BaCaN4 (C2) by r²SCAN → shortest Ba–neighbor distance in the first coordination shell 2.600 Å, longest center-to-vertex distance in the Ba coordination polyhedron 3.001 Å
monoclinic barium bismuth oxide (C2/m) by r²SCAN → shortest Ba–neighbor distance in the first coordination shell 2.694 Å, longest center-to-vertex distance in the Ba coordination polyhedron 2.835 Å
Ba₂Au₂Zn (C2/m) by r²SCAN → shortest Ba–neighbor distance in the first coordination shell 3.377 Å, longest center-to-vertex distance in the Ba coordination polyhedron 3.546 Å